## Al5P4Sb (I-4), neutral Al-on-Sb antisite, 40-atom cell
DFT-PBEsol results
total magnetization of the cell: 2 μB
maximum local spin moment: 0.348 μB

## Ag₂In, (101) surface slab, thickness ≈ 8 Å, indexed as {610} in the underlying cubic cell, Bi substituted for the outermost In
BEEF-vdW results
density of states within about 0.2 eV of the Fermi energy: 0.375 states/eV per atom

## Pt4Cu5 (I4/mmm), (001) surface, 5.7 Å film
DFT-HSE06 results
density of states within about 0.2 eV of the Fermi energy: 0.517 states/eV per atom

## Ca₄LaB₃O₁₀ (Cm), Cl replacing O (Cl_O) (site 2 of 6), 1 of 20 replaced
DFT (LDA) results
total magnetization of the cell: 1 μB
maximum local spin moment: 0.205 μB

## Ga2Ge2O7 (C2/m), (010) surface, 8.5 Å film
DFT-HSE06 results
calculated electronic band gap: 4.6 eV

## La2ScAg (P4mm), (110) surface, 5.0 Å film
WC results
work function Φ: 2.2 eV

## Mn₃Ge (Pm3̄m)
optPBE-vdW results
magnetic moment per atom: 1.2 μB/atom
experimental value: Mn3Ge (D0_22, I4/mmm): saturation moment per atom = 0.23 μB (298 K, composition Mn3.4Ge)

## V4ZnGeC2 (P-6m2), N substituting for C, 1 in 8
r2SCAN+SOC results
ΔE_sub: -1.1 eV

## Hf₃NiSi₃ (C2/m), Zn replacing Ni (Zn_Ni), 1 of 6 replaced
r2SCAN+rVV10 results
remark: doubtful: the average over energy may be far from the value at the Fermi level itself, and can even change the other way
density of states within about 0.4 eV of the Fermi energy: 0.390 states/eV per atom

## hexagonal delafossite ScCuO₂, Fe replacing Cu (Fe_Cu), 1 of 8 replaced
vdW-DF2 results
total magnetization of the cell: 2.999 μB
maximum local spin moment: 2.801 μB

## 2H-tantalum(IV) sulfide, I replacing S (I_S), 1 of 16 replaced
DFT (LDA) results
remark: doubtful: the cells may differ in a second way, such as a distortion that only some of them made, so their differences needn't come from the stated change
density of states within about 0.4 eV of the Fermi energy: 0.515 states/eV per atom

## Au3Al2 (Pnma), (100) surface, 6.0 Å film
DFT (LDA) results
remark: doubtful: it includes the strain energy of another functional's geometry
surface energy σ: 1.3 J m⁻²

## PtAu3 (Pmmm), (110) surface, 11.6 Å film
DFT-PBEsol results
density of states within about 0.2 eV of the Fermi energy: 0.416 states/eV per atom

## HfTiSi₄ (100) surface (Pmma), 9.0 Å slab
r2SCAN+SOC results
remark: doubtful: it includes the strain energy of another functional's geometry
surface energy σ: 1.6 J m⁻²

## Hf₂Pt₃S₇Se₃, neutral Se monovacancy (V_Se) (site 1 of 3) in a sheet, 30-atom host supercell
HISS+SOC results
remark: doubtful
electron affinity: 4.6 eV

## Sc₃PdAg₃O₈ (C2/m), neutral Sc monovacancy (V_Sc) (site 1 of 2), 30-atom host supercell
OFR2 results
calculated largest energy gap near the Fermi level: 0.295 eV
calculated E_LUMO − E_HOMO: 0.000 eV

## SrSnO₃ (strontium stannate) (R3̄c), (112̄0) face, 11.5 Å slab
DFT-r2SCAN results
surface energy σ: 1.4 J m⁻²

## CdHfBi (Fmmm)
EV93 results
density of states within about 0.4 eV of the Fermi energy: 0.494 states/eV per atom

## Au₃Sb₂ (010) surface (Ibam), 5.7 Å slab
DFT-r2SCAN results
density of states within about 0.2 eV of the Fermi energy: 0.579 states/eV per atom

## CaTiF₆ (calcium hexafluorotitanate) (C2/m)
DD-r2SCANH results
calculated largest energy gap near the Fermi level: 11.11 eV
calculated E_LUMO − E_HOMO: 11.11 eV

## LaIrO₄ (001) surface (P2₁/c), 7.4 Å slab
BLYP results
density of states within about 0.2 eV of the Fermi energy: 0.595 states/eV per atom

## Mo2CrS2Se4 (P3m1), Sb substituting for Se (site 2 of 4), 1 in 16
r2SCAN+rVV10 results
remark: doubtful
ΔE_sub: 1.2 eV

## gamma-MnO2 (C2/m), (001) surface, 10.5 Å film
DFT-HSE06 results
remark: not the ground state
electron affinity: 6.8 eV
experimental value: MnO2 (β, P42/mnm): electron affinity = 5.29 eV (pyrolytic, high vacuum after heat treatment)

## InAl₃P₂Sb₂ (R3m), Sn replacing Sb (Sn_Sb) (next to 4 Al), 1 of 8 replaced
DFT-r2SCAN results
unit cell dimension a: 4.181 Å
lattice constant c: 41.39 Å
mean dopant-site bond length (CN = 4): 2.631 Å
relative change in volume per atom: -0.026 %

## Pt5GaBi (P4/mmm), Ag substituting for Bi, 1 in 4
N12 results
remark: doubtful: it includes the strain energy of another functional's geometry
ΔE_sub: 1.2 eV

## La3CoAl3Sn2 (P-62m), (10-10) surface, 6.4 Å film
vdW-DF-C09 results
work function Φ: 3.2 eV

## NpOSe (P4/nmm), neutral O monovacancy (V_O), 24-site supercell, all Δμ = 0 relative to the elemental phases
SCAN+rVV10 results
remark: doubtful: it includes the strain energy of another functional's geometry
formation energy: 5.0 eV

## VMo, (001) surface slab, thickness ≈ 12 Å, indexed as {100} in the underlying cubic cell
DFT-PBEsol results
unit cell dimension a: 3.042 Å
avg. NN distance r_NN: 2.581 Å
thickness t measured between outermost atomic centres: 10.28 Å

## Pt₂CoNiAl₆ (Pm)
DFT-PBEsol results
density of states within about 0.4 eV of the Fermi energy: 0.349 states/eV per atom
enthalpy of mixing ΔH_mix from the P21/m end members PtNiAl₃ and PtCoAl₃: -4.526 meV per atom

## La₃HfBi₅ (P6₃/mcm), Zr replacing La (Zr_La), 1 of 12 replaced
r2SCAN+SOC results
remark: doubtful
density of states within about 0.4 eV of the Fermi energy: 0.317 states/eV per atom

## In₅P₃As₂ (100) surface (C2), 18.8 Å slab
optB88-vdW results
remark: doubtful: it includes the strain energy of another functional's geometry
surface energy σ: 0.8 J m⁻²

## Ta8VN9 (Cc), middle pair
DFT-r2SCAN results
shortest V···V pair distance d_min: 4.086 Å